Calculated properties

Co-Pt-Pd-Ni compound CoPtPdNi (space group P4mm, #99); EAM (force field); bulk modulus K: 196 GPa
hafnium silver germanide (HfAgGe) (space group I4/mmm, #139); PET-MAD-S 1.6 (machine-learned potential); bulk modulus K: 128 GPa